DFT results

finite-field PBEsol run on β-phase Si3N4 (0001) surface with areal densities of 6.0 NH2/nm² and 6.0 NH/nm², those unreacted N-H bonds that were held in place (20 per cell) around the step N-H* + Ru(EtCp)(dmpd) → N-Ru(EtCp)* + Hdmpd (dmpd = 2,4-dimethylpentadienyl), 1.5 nm² cell (remark: not checked against measurements; the product may have lower forms; each bond is taken as a local mode) finished: sum of the infrared intensities of their stretching vibrations after the step, for light polarized along the surface normal = 166 km/mol